{"formula": "tetragonal Hf4Ir3Cu", "sg": "#139", "case": "Ni dopant on an Ir site (8-fold site), 1/12 substitution", "xc": "r2SCAN", "substitutional energy [eV]": 1.40}